First-principles data

Formula; Space group; Case; Functional; Remark; Surface formation energy [J m⁻²]
vacancy-ordered double perovskite cesium chlorostannate(110); Fm-3m, cubic; 3.7 Å slab; DFT (PBEsol); -; 0.12
ordered Hf0.5Zr0.5O2(100); Cmmm, orthorhombic; 10.3 Å slab; DFT-LDA; doubtful: it includes the strain energy of another functional's geometry; 1.37